Simulation summary

With r2SCAN-D4//PBE0-D3(BJ), we obtain for the gas-phase reaction Rh(iPr-amd)(C2H4)2 + NH3 → Rh(NH2)(C2H4)2 + HiPr-amd (iPr-amd: N,N'-diisopropylacetamidinato) (remark: not checked against measurements; the saddle lies below the separated products; the barrier from the reactants' complex may be much higher) an apparent enthalpy barrier of the single step at 298 K, relative to infinitely separated reactants of -7.3 kJ/mol.
Calculations on GeH₄ + AlCl₃ → GeH₃Cl + AlHCl₂ (gas-phase ligand exchange) with PW6B95-D3(BJ)//ωB97X-D3(BJ) (remark: not checked against measurements; the saddle lies below the separated products) yield a ΔH‡(298 K) relative to separated reactants on the singlet surface of 70.2 kJ/mol.
With PBE0-D3(BJ)//ωB97X-D3(BJ), we obtain for the gas-phase reaction SiCl3(CH2CH2CH3) + Si(NH2)3 → SiCl2(CH2CH2CH3) + SiCl(NH2)3 (second reactant: a molecular model of a K centre, which is a threefold Si with an unpaired electron; surface modeled: silicon nitride) (remark: not checked against measurements) a ΔH‡ (298 K, doublet path, vs. separated reactants) of 22.3 kJ/mol.
With CCSD(T)//ωB97M-V, we obtain for the gas-phase reaction cyclo[CH(CH2CH3)CH2CH2CH2CH2CH2] → cyclo[C(CH2CH3)CH2CH2CH2CH2CH] + H2 (remark: the same calculation in ωB97M-V missed its lab check on main-group barriers) an enthalpy of activation at 298 K for a single step of 444.0 kJ/mol.
Calculations on the gas-phase reaction SiHMe(OEt)2 + NH3 → SiH(NH2)(OEt)2 + CH4 with ωB97M-V//PBE0-D3(BJ) (remark: not checked against measurements; the barrier from the reactants' complex may be much higher) yield an apparent enthalpy barrier of the single step at 298 K, relative to infinitely separated reactants of 195.7 kJ/mol, a Gibbs free energy of activation at 298 K and 1 bar (one step, relative to separated reactants) of 247 kJ/mol, a Gibbs free energy of activation at 500 K and 1 bar (one step, relative to separated reactants) of 282 kJ/mol and a Gibbs free energy of activation at 700 K and 1 bar (one step, relative to separated reactants) of 316 kJ/mol.
With r2SCAN-D4//PBE0-D3(BJ), we obtain for the gas-phase reaction Pt(dmap)2 + H2O → Pt(OH)(dmap) + Hdmap (dmap: 1-dimethylamino-2-propoxo) (remark: not checked against measurements; the saddle lies below the separated products; the barrier from the reactants' complex may be much higher) an apparent enthalpy barrier of the single step at 298 K, relative to infinitely separated reactants of 83.0 kJ/mol.
With ωB97M-V//ωB97X-D3(BJ), we obtain for the addition VOCl₃(g) + SiH₄(g) → V(SiH₃)(OH)Cl₃(g) (remark: not checked against measurements) a ΔH‡(298 K) relative to separated reactants on the singlet surface of 166.4 kJ/mol.
With ωB97M(2)//PBE0-D3(BJ), we obtain for the gas-phase reaction InMe2(OiPr) + HF → InMeF(OiPr) + CH4 (remark: not checked against measurements; the barrier from the reactants' complex may be much higher) an apparent enthalpy barrier of the single step at 298 K, relative to infinitely separated reactants of 24.9 kJ/mol.
Calculations on the bimolecular oxidative-addition reaction between RhCl(PF₃)(g) and NH₃(g) producing RhH(NH₂)Cl(PF₃)(g) with r2SCAN-D4//ωB97X-D3(BJ) (remark: the same calculation in ωB97M-V missed its lab check on activation energies) yield a ΔH‡(298 K) relative to separated reactants on the singlet surface of -31.1 kJ/mol.
With ωB97M-V//ωB97X-D3(BJ), we obtain for the gas-phase addition Nb((CH3)3CN)(N(CH3)2)3 + H2 → NbH((CH3)3CNH)(N(CH3)2)3 (remark: not checked against measurements) a ΔH‡(298 K) relative to separated reactants on the singlet surface of 132.3 kJ/mol.
With ωB97M(2)//PBE0-D3(BJ), we obtain for the gas-phase reaction BH2(NiPr2) → BH + HNiPr2 (remark: not checked against measurements; the saddle lies below the separated products; the program warned about an electronic state) a ΔH‡ (298 K), one step of 440.8 kJ/mol.
With ωB97M(2)//PBE0-D3(BJ), we obtain for the gas-phase reaction Al(iPr)3 + H2O → Al(iPr)2(OH) + C3H8 (remark: not checked against measurements; the reactants first form a complex; the barrier from the reactants' complex may be much higher) an apparent enthalpy barrier of the single step at 298 K, relative to infinitely separated reactants of -17.5 kJ/mol.
With ωB97M-V//PBE0-D3(BJ), we obtain for the gas-phase reaction Rh(C5Me5)(cod) + H2 → RhH(cod) + C5Me5H (cod: 1,5-cyclooctadiene) (remark: not checked against measurements; the saddle lies below the separated products; oxidative addition wasn't searched) an apparent enthalpy barrier of the single step at 298 K, relative to infinitely separated reactants of 184.2 kJ/mol, a Gibbs free energy of activation at 298 K and 1 bar (one step, relative to separated reactants) of 220 kJ/mol, a Gibbs free energy of activation at 500 K and 1 bar (one step, relative to separated reactants) of 246 kJ/mol and a Gibbs free energy of activation at 700 K and 1 bar (one step, relative to separated reactants) of 273 kJ/mol.
Calculations on the gas-phase ligand exchange Ta((CH3)3CN)(N(CH3)2)3 + Si2H6 → TaH((CH3)3CN)(N(CH3)2)2 + CH3N(CH3)SiH2SiH3 with PW6B95-D3(BJ)//ωB97X-D3(BJ) (remark: not checked against measurements; the saddle lies below the separated products) yield a ΔH‡(298 K) relative to separated reactants on the singlet surface of 15.5 kJ/mol.
With PW6B95-D3(BJ)//ωB97X-D3(BJ), we obtain for the gas-phase silylation Ru(C2H5)Cp(CO)2 + SiH4 → Ru(SiH3)Cp(CO)2 + C2H6 (remark: not checked against measurements; part of the path wasn't followed, so the barrier may be higher) a ΔH‡(298 K) relative to separated reactants on the singlet surface of 150.8 kJ/mol.
With PBE0-D3(BJ), we obtain for the gas-phase reaction Zr(NMe2)4 + H2S → Zr(NMe2)3(SH) + HNMe2 (remark: not checked against measurements; the reactants first form a complex; the barrier from the reactants' complex may be much higher) an apparent enthalpy barrier of the single step at 298 K, relative to infinitely separated reactants of -14.8 kJ/mol and a single-step activation entropy from isolated reactants at T = 298 K, p = 1 bar of -157 J/(mol K).
Calculations on the gas-phase reaction H2O + Si(CH3)(OSiH3)3 → CH4 + Si(OH)(OSiH3)3 (second reactant: a molecular model of a methyl; surface modeled: a low-k organosilicate) with CCSD(T)//ωB97X-D3(BJ) (remark: not checked against measurements) yield a ΔH‡(298 K) relative to separated reactants on the singlet surface of 180.2 kJ/mol.
Calculations on the gas-phase reaction Ge(Me-amd)2 + H2O → Ge(OH)(Me-amd) + HMe-amd (Me-amd: N,N'-dimethylacetamidinato) with ωB97M-V//PBE0-D3(BJ) (remark: not checked against measurements; the barrier from the reactants' complex may be much higher) yield an apparent enthalpy barrier of the single step at 298 K, relative to infinitely separated reactants of 38.9 kJ/mol, a Gibbs free energy of activation at 298 K and 1 bar (one step, relative to separated reactants) of 91 kJ/mol, a Gibbs free energy of activation at 500 K and 1 bar (one step, relative to separated reactants) of 124 kJ/mol and a Gibbs free energy of activation at 700 K and 1 bar (one step, relative to separated reactants) of 155 kJ/mol.
With PBE0-D3(BJ)//ωB97X-D3(BJ), we obtain for the gas-phase reaction MoOCl4 + Si(OCH3)(OSiH3)3 → MoO(CH3O)Cl3 + SiCl(OSiH3)3 (second reactant: a molecular model of a methoxy group; surface modeled: silica) (remark: not checked against measurements) a ΔH‡(298 K) relative to separated reactants on the singlet surface of 42.2 kJ/mol.
With ωB97M-V//PBE0-D3(BJ), we obtain for the gas-phase reaction GaMe2(tBu) → GaHMe2 + Me2C=CH2 (remark: this method missed its lab check) a ΔH‡ (298 K), one step of 149.9 kJ/mol, a Gibbs activation energy of the one-step reaction at 298 K and 1 bar of 159 kJ/mol, a Gibbs activation energy of the one-step reaction at 500 K and 1 bar of 164 kJ/mol and a Gibbs activation energy of the one-step reaction at 700 K and 1 bar of 168 kJ/mol.
Calculations on the gas-phase reaction SiH3(SiMe3) → SiH2 + SiHMe3 with ωB97M-V (remark: this method missed its lab check; the saddle lies below the separated products) yield a ΔH‡ (298 K), one step of 155.2 kJ/mol, a Gibbs activation energy of the one-step reaction at 298 K and 1 bar of 155 kJ/mol, a Gibbs activation energy of the one-step reaction at 500 K and 1 bar of 155 kJ/mol, a Gibbs activation energy of the one-step reaction at 700 K and 1 bar of 156 kJ/mol and a Δ‡S (one step, 298 K, 1 bar) of 1 J/(mol K).
With r2SCAN-D4//PBE0-D3(BJ), we obtain for the gas-phase reaction NbMe5 + NH3 → NbMe4(NH2) + CH4 (remark: not checked against measurements; the barrier from the reactants' complex may be much higher) an apparent enthalpy barrier of the single step at 298 K, relative to infinitely separated reactants of 33.6 kJ/mol.
Calculations on the homogeneous gas-phase silylation step Ga(CH₃)₃ + SiH₄ → Ga(SiH₃)(CH₃)₂ + CH₄ with r2SCAN-D4//ωB97X-D3(BJ) (remark: not checked against measurements) yield a ΔH‡(298 K) relative to separated reactants on the singlet surface of 115.9 kJ/mol.
With PBE0-D3(BJ)//ωB97X-D3(BJ), we obtain for the gas-phase silylation Cu(hfac)(vtms) + SiH4 → Cu(SiH3)(vtms) + Hhfac (Hhfac: hexafluoroacetylacetone (enol), hfac: hexafluoroacetylacetonate, vtms: vinyltrimethylsilane, SiC5H12) (remark: not checked against measurements; the saddle lies below the separated products) a ΔH‡(298 K) relative to separated reactants on the singlet surface of 116.0 kJ/mol.